At the DFT (r2SCAN) level, an O atom (bonded to 2 In and 1 Ga; 3.83 Å from the defect) at interstitial H (charge -1; as a hydroxyl; nearest metals Zn at 2.4 Å, In at 2.7 Å, Ga at 3.0 Å, Zn at 3.4 Å and Zn at 4.0 Å) in reduced-density amorphous InGaZnO₄ (ρ = 4.75 g cm⁻³) (remark: not checked against measurements; a learned potential made the glass; metals trap two of the electrons, and in HSE06 such forms are almost never as stable as charge +1; includes a lasting rearrangement of the glass; without the cell's charged background, about 0.2 eV higher per unit of positive charge; with the core hole its sign may differ) shows an initial-state O 1s binding-energy shift (relative to its element's mean in the defect-free film) of 0.45 eV and an initial-state O 1s binding-energy shift (relative to the same atom without the defect) of 0.01 eV. According to DFT (r2SCAN), an O atom (bonded to 4 Ga; 3.89 Å from the defect) at an O vacancy (charge +2; the missing O was bonded to 2 In and 2 Ga; nearest metals Ga at 2.0 Å, In at 2.4 Å, In at 3.0 Å, Ga at 3.1 Å and In at 3.3 Å) in amorphous In-Ga-O with In:Ga = 1:5 (remark: not checked against measurements; a learned potential made the glass; includes a lasting rearrangement of the glass; without the cell's charged background, about 0.2 eV higher per unit of positive charge; with the core hole its sign may differ) has an initial-state O 1s binding-energy shift (relative to its element's mean in the defect-free film) of 0.32 eV and an initial-state O 1s binding-energy shift (relative to the same atom without the defect) of 0.31 eV.